Calculated properties

compound; system; functional; remark; result
NiCl(ads) + H(ads) → Ni(ads) + HCl(ads) on Al-terminated Ni2Al3(10-11); -; harmonic transition-state theory on optB88-vdW//rev-vdW-DF2; "the same calculation in rev-vdW-DF2 missed its lab check on barriers; the path's real top is probably higher; only an estimate, as no saddle converged"; "log10 of the forward rate constant in s⁻¹ (200 °C, per site at unit coverages) -11.9; log10 of the forward rate constant in s⁻¹ (300 °C, per site at unit coverages) -7.3; log10 of the forward rate constant in s⁻¹ (400 °C, per site at unit coverages) -4.1; log10 of the backward rate constant in s⁻¹ (300 °C, per site at unit coverages) 12.7"
elementary step cod* → cyclo[CH2CH2CHCHCH2CHCHCH]* + H* on the Ir(100) surface; cod: 1,5-cyclooctadiene; harmonic transition-state theory on r2SCAN+rVV10//rev-vdW-DF2; the same calculation in rev-vdW-DF2 missed its lab check on barriers; "log10 of the forward rate constant in s⁻¹ (200 °C) 9.7; log10 of the forward rate constant in s⁻¹ (300 °C) 10.2; log10 of the forward rate constant in s⁻¹ (400 °C) 10.6; log10 of the backward rate constant in s⁻¹ (300 °C, per site at unit coverages) 2.0; log10 of the reaction probability per collision from the gas (300 °C) 0.0"
elementary step RuF* + H* ⟶ Ru* + HF* on Al/Ru-terminated RuAl(110); -; harmonic transition-state theory on rev-vdW-DF2; "this method missed its lab check on barriers; the saddle is only one stage's, and another may be higher; DFT didn't follow the whole path"; "log10 of the forward rate constant in s⁻¹ (200 °C, per site at unit coverages) -4.1; log10 of the forward rate constant in s⁻¹ (300 °C, per site at unit coverages) -1.1; log10 of the forward rate constant in s⁻¹ (400 °C, per site at unit coverages) 1.0; log10 of the backward rate constant in s⁻¹ (300 °C, per site at unit coverages) 11.4"
reaction SiH2Cl2* → SiH2Cl* + Cl* on Si-terminated PtSi(011) (axes b < a < c) precovered with 5.1 F per nm²; surface cell area 1.58 nm²; harmonic transition-state theory on RPBE//rev-vdW-DF2; the reactant is unbound in this method, so this means little; "log10 of the forward rate constant in s⁻¹ (200 °C) -14.7; log10 of the forward rate constant in s⁻¹ (300 °C) -10.1; log10 of the forward rate constant in s⁻¹ (400 °C) -6.9"
H abstraction from H2O* to give OH* and H* on Mo(321) bearing 1.2 PhEt per nm²; 1.67 nm² cell, PhEt: ethylbenzene; harmonic transition-state theory on rev-vdW-DF2; this method missed its lab check on clean surfaces' barriers; "log10 of the forward rate constant in s⁻¹ (200 °C) 10.1; log10 of the forward rate constant in s⁻¹ (300 °C) 10.6; log10 of the forward rate constant in s⁻¹ (400 °C) 11.0; log10 of the backward rate constant in s⁻¹ (300 °C, per site at unit coverages) -5.2"
surface reaction NbCl5_ad → NbCl4_ad + Cl_ad on Si-terminated NbSi2(10-12) in the presence of 5.2 coadsorbed I per nm²; surface cell area 1.53 nm²; harmonic transition-state theory on rev-vdW-DF2; "this method missed its lab check on clean surfaces' barriers; only an estimate, as no saddle converged; may be too fast, as any rise to the separated fragments isn't counted"; "log10 of the forward rate constant in s⁻¹ (200 °C) 8.9; log10 of the forward rate constant in s⁻¹ (300 °C) 9.3; log10 of the forward rate constant in s⁻¹ (400 °C) 9.7"
CH3CH2I* → C2H5* + I* on Ru(0001) precovered with 0.6 cymene nm⁻²; 1.59 nm² cell, cymene: p-cymene; harmonic transition-state theory on r2SCAN+rVV10//rev-vdW-DF2; the same calculation in rev-vdW-DF2 missed its lab check on clean surfaces' barriers; "log10 of the forward rate constant in s⁻¹ (200 °C) 9.0; log10 of the forward rate constant in s⁻¹ (300 °C) 9.7; log10 of the forward rate constant in s⁻¹ (400 °C) 10.2; log10 of the backward rate constant in s⁻¹ (300 °C, per site at unit coverages) -5.3"
reaction C2* → 2 C* on Al/Cu-terminated θ-CuAl2(101); -; harmonic transition-state theory on r2SCAN+rVV10//rev-vdW-DF2; "the same calculation in rev-vdW-DF2 missed its lab check on barriers; the surface itself rearranges"; "log10 of the forward rate constant in s⁻¹ (200 °C) -5.1; log10 of the forward rate constant in s⁻¹ (300 °C) -1.9; log10 of the forward rate constant in s⁻¹ (400 °C) 0.2; log10 of the backward rate constant in s⁻¹ (300 °C, per site at unit coverages) 1.0"
the reaction BCl3* → BCl2* + Cl* on Rh(100); -; harmonic transition-state theory on r2SCAN+rVV10//rev-vdW-DF2; the same calculation in rev-vdW-DF2 missed its lab check on barriers; "log10 of the forward rate constant in s⁻¹ (200 °C) 12.1; log10 of the forward rate constant in s⁻¹ (300 °C) 12.3; log10 of the forward rate constant in s⁻¹ (400 °C) 12.4; log10 of the backward rate constant in s⁻¹ (300 °C, per site at unit coverages) 1.8; log10 of the reaction probability per collision from the gas (300 °C) 0.0"
surface reaction NH3* + F* → NH2* + HF* on the Si-terminated Mo5Si3(110) surface; -; harmonic transition-state theory on rev-vdW-DF2; "this method missed its lab check on barriers; a lower minimum lies just before the saddle"; "log10 of the forward rate constant in s⁻¹ (200 °C, per site at unit coverages) 1.1; log10 of the forward rate constant in s⁻¹ (300 °C, per site at unit coverages) 2.9; log10 of the forward rate constant in s⁻¹ (400 °C, per site at unit coverages) 4.3"
reaction HfCpNCl2* → HfNCl2* + (Cp)* on Hf/N-terminated HfN(100); -; harmonic transition-state theory on optB88-vdW//rev-vdW-DF2; "the same calculation in rev-vdW-DF2 missed its lab check on barriers; the saddle is mainly another motion than the bond's breaking"; "log10 of the forward rate constant in s⁻¹ (200 °C) -3.9; log10 of the forward rate constant in s⁻¹ (300 °C) -0.7; log10 of the forward rate constant in s⁻¹ (400 °C) 1.5; log10 of the backward rate constant in s⁻¹ (300 °C, per site at unit coverages) -3.6"
SiF(CH3)2* → Si(CH3)2* + F* on Pt(111); -; harmonic transition-state theory on rev-vdW-DF2; this method missed its lab check on barriers; "log10 of the forward rate constant in s⁻¹ (200 °C) -3.2; log10 of the forward rate constant in s⁻¹ (300 °C) -0.3; log10 of the forward rate constant in s⁻¹ (400 °C) 1.6; log10 of the backward rate constant in s⁻¹ (300 °C, per site at unit coverages) 11.7"
reaction Sc(Me-amd)3* → Sc(CH3NC(CH3)NCH2)(Me-amd)2* + H* on Al/Sc-terminated Al3Sc(111) precovered with 15.3 Al per nm²; 2.03 nm² cell, Me-amd: N,N'-dimethylacetamidinate; harmonic transition-state theory on r2SCAN+rVV10//rev-vdW-DF2; "the same calculation in rev-vdW-DF2 missed its lab check on clean surfaces' barriers; the surface itself rearranges; the layer rearranges into a higher form than its reference, and a lower one may exist; may be too fast, as any rise to the separated fragments isn't counted"; "log10 of the forward rate constant in s⁻¹ (200 °C) -4.8; log10 of the forward rate constant in s⁻¹ (300 °C) -1.8; log10 of the forward rate constant in s⁻¹ (400 °C) 0.3; log10 of the reaction probability per collision from the gas (300 °C) 0.0"
reaction Co(Me-amd)2* → Co(CH3NC(CH3)NCH2)(Me-amd)* + H* on Co/Si-terminated CoSi2(110); Me-amd: N,N'-dimethylacetamidinate; harmonic transition-state theory on optB88-vdW//rev-vdW-DF2; the same calculation in rev-vdW-DF2 missed its lab check on barriers; "log10 of the forward rate constant in s⁻¹ (200 °C) 1.9; log10 of the forward rate constant in s⁻¹ (300 °C) 3.9; log10 of the forward rate constant in s⁻¹ (400 °C) 5.3; log10 of the backward rate constant in s⁻¹ (300 °C, per site at unit coverages) 0.2; log10 of the reaction probability per collision from the gas (300 °C) 0.0"
C54-TiSi2(111) surface step TiCl4(a) → TiCl3(a) + Cl(a) (Si-terminated, 8.8 CH3/nm² preadsorbed); surface cell area 1.36 nm²; harmonic transition-state theory on RPBE//rev-vdW-DF2; "the surface itself rearranges; an adsorbed state may be short-lived; may include a further rebuilding of the surface; may be too fast, as any rise to the separated fragments isn't counted"; "log10 of the forward rate constant in s⁻¹ (200 °C) -14.5; log10 of the forward rate constant in s⁻¹ (300 °C) -9.8; log10 of the forward rate constant in s⁻¹ (400 °C) -6.5"
decomposition SiH3N(CH3)2* → N(CH3)2* + SiH3* at 0.6 iPr-dad nm⁻² precoverage on Ni/Si-terminated NiSi(111); 1.54 nm² cell, iPr-dad: 1,4-diisopropyl-1,4-diazabutadiene; harmonic transition-state theory on r2SCAN+rVV10//rev-vdW-DF2; "the same calculation in rev-vdW-DF2 missed its lab check on clean surfaces' barriers; an adsorbed state may be short-lived; may be too fast, as any rise to the separated fragments isn't counted"; "log10 of the forward rate constant in s⁻¹ (200 °C) 12.8; log10 of the forward rate constant in s⁻¹ (300 °C) 12.8; log10 of the forward rate constant in s⁻¹ (400 °C) 12.8"
bond scission in SiHBr3* yielding SiBr3* + H* on Si-terminated HfSi(210) (axes chosen so that b < c < a); -; harmonic transition-state theory on rev-vdW-DF2; "this method missed its lab check on barriers; it probably has a faster way to split"; "log10 of the forward rate constant in s⁻¹ (200 °C) 12.4; log10 of the forward rate constant in s⁻¹ (300 °C) 12.4; log10 of the forward rate constant in s⁻¹ (400 °C) 12.4; log10 of the backward rate constant in s⁻¹ (300 °C, per site at unit coverages) 8.6; log10 of the reaction probability per collision from the gas (300 °C) 0.0"
dissociation of adsorbed CH2CH into CH2C* and H* on Al-terminated ZrAl3(110) (D0₂₃ structure); -; harmonic transition-state theory on rev-vdW-DF2; this method missed its lab check on barriers; "log10 of the forward rate constant in s⁻¹ (200 °C) 5.9; log10 of the forward rate constant in s⁻¹ (300 °C) 7.1; log10 of the forward rate constant in s⁻¹ (400 °C) 7.9; log10 of the backward rate constant in s⁻¹ (300 °C, per site at unit coverages) 6.8"
reaction SiH3CH3* → CH3* + SiH3* on Si-terminated IrSi(011) (axes b < a < c) precovered with 8.9 CH3 per nm²; surface cell area 1.57 nm²; harmonic transition-state theory on optB88-vdW//rev-vdW-DF2; "the same calculation in rev-vdW-DF2 missed its lab check on clean surfaces' barriers; the layer rearranges into a lower form than its reference; the layer has a lower arrangement that the search missed; the barrier may be too high, as the path starts above the reactants' lowest state; counts from the reactant's rearranged layer; the top may be too high, as its layer is in a higher form than the reactant's; the barrier may be too low, as DFT didn't follow the whole path"; "log10 of the forward rate constant in s⁻¹ (200 °C) -18.9; log10 of the forward rate constant in s⁻¹ (300 °C) -13.4; log10 of the forward rate constant in s⁻¹ (400 °C) -9.5"
AlClI3(ads) → AlI3(ads) + Cl(ads) on Al-terminated NiAl(100); -; harmonic transition-state theory on optB88-vdW//rev-vdW-DF2; "the same calculation in rev-vdW-DF2 missed its lab check on barriers; an adsorbate has partly split"; "log10 of the forward rate constant in s⁻¹ (200 °C) 10.5; log10 of the forward rate constant in s⁻¹ (300 °C) 10.8; log10 of the forward rate constant in s⁻¹ (400 °C) 11.1"
elementary step cyclo[CH(SiI3)CHCHCHCH]* → C5H5* + SiI3* on hexagonal MoSi2(10-11) (Si termination); -; harmonic transition-state theory on optB88-vdW//rev-vdW-DF2; the same calculation in rev-vdW-DF2 missed its lab check on barriers; "log10 of the forward rate constant in s⁻¹ (200 °C) 1.8; log10 of the forward rate constant in s⁻¹ (300 °C) 3.9; log10 of the forward rate constant in s⁻¹ (400 °C) 5.4; log10 of the reaction probability per collision from the gas (300 °C) -1.4"
surface reaction TaBr5_ad → TaBr4_ad + Br_ad on Si-terminated TaSi2(10-12) in the presence of 6.5 coadsorbed I per nm²; surface cell area 1.53 nm²; harmonic transition-state theory on rev-vdW-DF2; "this method missed its lab check on clean surfaces' barriers; the surface itself rearranges; an adsorbed state may be short-lived; the layer rearranges into a higher form than its reference, and a lower one may exist; the search may have missed a lower arrangement of the layer; only an estimate, as no saddle converged; may be too fast, as any rise to the separated fragments isn't counted"; "log10 of the forward rate constant in s⁻¹ (200 °C) -3.9; log10 of the forward rate constant in s⁻¹ (300 °C) -0.9; log10 of the forward rate constant in s⁻¹ (400 °C) 1.1"
the reaction Ti(CH3CH(CH3)O)* + H* → Ti* + CH3CH(CH3)OH* on Si/Ti-terminated Ti5Si3(0001); -; harmonic transition-state theory on rev-vdW-DF2; "this method missed its lab check on barriers; the program warned about an electronic state; the saddle is only one stage's, and another may be higher; DFT didn't follow the whole path"; "log10 of the forward rate constant in s⁻¹ (200 °C, per site at unit coverages) -13.9; log10 of the forward rate constant in s⁻¹ (300 °C, per site at unit coverages) -8.9; log10 of the forward rate constant in s⁻¹ (400 °C, per site at unit coverages) -5.4; log10 of the backward rate constant in s⁻¹ (300 °C, per site at unit coverages) 13.1"
bond scission in SiBrN(CH3)2* to give N(CH3)2* and SiBr* on ZrSi2(021) with Si termination (axis convention c < a < b); -; harmonic transition-state theory on rev-vdW-DF2; this method missed its lab check on barriers; "log10 of the forward rate constant in s⁻¹ (200 °C) 7.7; log10 of the forward rate constant in s⁻¹ (300 °C) 8.5; log10 of the forward rate constant in s⁻¹ (400 °C) 9.0; log10 of the backward rate constant in s⁻¹ (300 °C, per site at unit coverages) 2.8"
the reaction AlCpI* → AlI* + (Cp)* on Al/Cu-terminated η2-CuAl(001) (axes b < c < a); -; harmonic transition-state theory on optB88-vdW//rev-vdW-DF2; "the same calculation in rev-vdW-DF2 missed its lab check on barriers; an adsorbate has partly split; the saddle has no imaginary mode on a rigid slab"; "log10 of the forward rate constant in s⁻¹ (200 °C) 10.4; log10 of the forward rate constant in s⁻¹ (300 °C) 10.4; log10 of the forward rate constant in s⁻¹ (400 °C) 10.4"
surface reaction SiH3Cl* → SiH2Cl* + H* on nickel-terminated δ-Ni2Si(100) (axes b < a < c) precovered with 13.4 silicon atoms/nm²; surface cell area 1.05 nm²; harmonic transition-state theory on RPBE//rev-vdW-DF2; "the surface itself rearranges; the reactant is unbound in this method, so this means little"; "log10 of the forward rate constant in s⁻¹ (200 °C) 5.4; log10 of the forward rate constant in s⁻¹ (300 °C) 6.5; log10 of the forward rate constant in s⁻¹ (400 °C) 7.2"
the reaction W(CH3)* → W* + CH3* on Si-terminated tetragonal WSi2(112) precovered with 14.5 Si per nm²; 1.24 nm² cell; harmonic transition-state theory on r2SCAN+rVV10//rev-vdW-DF2; "the same calculation in rev-vdW-DF2 missed its lab check on clean surfaces' barriers; the surface itself rearranges; the search may have missed a lower arrangement of the layer"; "log10 of the forward rate constant in s⁻¹ (200 °C) 4.5; log10 of the forward rate constant in s⁻¹ (300 °C) 5.8; log10 of the forward rate constant in s⁻¹ (400 °C) 6.8"
the reaction CoH(PF3)4* → CoH(PF3)3* + PF3* on Co/Si-terminated CoSi(100) precovered with 5.1 CH3 per nm²; 1.56 nm² cell; harmonic transition-state theory on rev-vdW-DF2; "this method missed its lab check on clean surfaces' barriers; it may split as it lands; only an estimate, as no saddle converged; may be too fast, as any rise to the separated fragments isn't counted"; "log10 of the forward rate constant in s⁻¹ (200 °C) -2.3; log10 of the forward rate constant in s⁻¹ (300 °C) 0.1; log10 of the forward rate constant in s⁻¹ (400 °C) 1.7"